| formula | space group | system | functional | result |
|---|---|---|---|---|
| NbAu2 | P6/mmm, hexagonal | pressure: 4 GPa | MS-PBEl | density of states within about 0.2 eV of the Fermi level 0.294 states/eV per atom; mean Fermi velocity 6.800 10⁵ m/s |
| Ga5PN2Sb2 | R3m, rhombohedral | - | DFT-r2SCAN | density of states within about 0.2 eV of the Fermi level 0.192 states/eV per atom |
| Pd2Ga3 | P-3m1, trigonal | - | DFT-PBEsol | density of states within about 0.2 eV of the Fermi level 0.283 states/eV per atom; shear modulus (Hill average) 43.87 GPa; Young's modulus (Hill average) 117.5 GPa; elastic constant C11 177.2 GPa; elastic constant C12 88.39 GPa; elastic constant C13 88.49 GPa |
| HfZrS2Te2 | P-3m1 | +1.5% biaxial strain in the (0001) plane | DFT (LDA) | density of states within about 0.2 eV of the Fermi level 0.319 states/eV per atom; mean in-plane stress, positive in tension 1.575 GPa |